First-principles data

[GGA-PBEsol] Ag3CuIn2 (space group Pm): formation energy = -0.02 eV/atom
[vdW-DF3-opt1] Mg3Zn3Se5Te (space group P3m1): formation energy = -0.91 eV/atom
[GGA-PBEsol] LaGa2Cu3O6 (space group C2/m) (remark: doubtful: it relaxed to a cell whose proportions differ from the given one's by over 8%): formation energy = -1.64 eV/atom
[r2SCAN+D3(BJ)-ATM] Cs4Au2PSb (space group Amm2) (remark: doubtful: it includes the strain energy of another functional's geometry): formation energy = -0.61 eV/atom
[rev-vdW-DF2] Tl4O4Cl2IBr (space group Fmm2) (remark: doubtful: it includes the strain energy of another functional's geometry): formation energy = -0.77 eV/atom
[DFT-LDA] IrAg7 (space group Fm-3m): formation energy = 0.17 eV/atom
[rSCAN] Mg4Te3O (space group P-43m) (remark: doubtful: it includes the strain energy of another functional's geometry): formation energy = -1.31 eV/atom
[r2SCAN+D4+SOC] BeCd3Te4 (space group Cm) (remark: doubtful: it includes the strain energy of another functional's geometry): formation energy = -0.48 eV/atom
[HSE06 hybrid DFT] Ti4SnPN2 (space group P-6m2): formation energy = -1.33 eV/atom
[optB86b-vdW] As2STeSe (space group P2/m) (remark: doubtful: it includes the strain energy of another functional's geometry): formation energy = -0.13 eV/atom
[DFT-LDA] Ta3Ru2In3 (space group P-62m): formation energy = -0.07 eV/atom
[GGA-PBEsol] CaAu3Si (space group I4mm): formation energy = -0.53 eV/atom